crystal & symmetry & theory & result \\
\hline
AuSb$_2$S$_2$ & P2$_1$/m & r2SCAN+rVV10 & S 3p-band center vs. E$_F$ (occupied states) -3.46 eV \\
ScHf2ZrAs4 & P2/m & r2SCAN meta-GGA & As 4s-band center vs. E$_F$ (occupied states) -12.06 eV; number of electrons in occupied 4p states per As atom 3.9; As 4p-band center vs. E$_F$ (occupied states) -4.08 eV \\